DFT results

[r2SCAN meta-GGA] La3RuSn [Pm]: saturation magnetic polarisation J_s = 0.035 T, electron spin polarisation at ε_F = -1 %
[r2SCAN+rVV10] C8H24Cl2CuN4O8 [P-1]: saturation magnetic polarisation J_s = 0.029 T
[r2SCAN meta-GGA] TaVRu [P4/nmm]: saturation magnetic polarisation J_s = 0.097 T, electron spin polarisation at ε_F = 36 %
[r2SCAN+U] Ba6La2Fe4O15 [Cc]: saturation magnetic polarisation J_s = 0.27 T
[r2SCAN+U] Tl3UBr6 [P2_1/c]: saturation magnetic polarisation J_s = 0.093 T
[r2SCAN meta-GGA] VCo5Ga2 [I4/mmm]: saturation magnetic polarisation J_s = 0.91 T, electron spin polarisation at ε_F = -24 %
[r2SCAN+rVV10] RbAmSe2 [R-3m]: saturation magnetic polarisation J_s = 0.55 T, electron spin polarisation at ε_F = 100 %
[r2SCAN+U] CuFe2(P2O7)2 [P21/c]: saturation magnetic polarisation J_s = 0.39 T